Simulation summary

- low-density a-InGaZnO4 model with ρ = 5.53 g·cm⁻³, Ga atom (bonded to 4 O; 3.17 Å from the defect) at an O vacancy holding two H (charge 0; as two H on metals; the missing O was bonded to 2 In and 1 Zn; nearest metals In at 2.0 Å, Zn at 2.1 Å, In at 2.1 Å, Zn at 3.6 Å and Zn at 3.6 Å): LAK on r2SCAN geometries (remark: such values missed their lab check; a learned potential made the glass) ⁷¹Ga NMR quadrupolar coupling parameter C_Q 19.2 MHz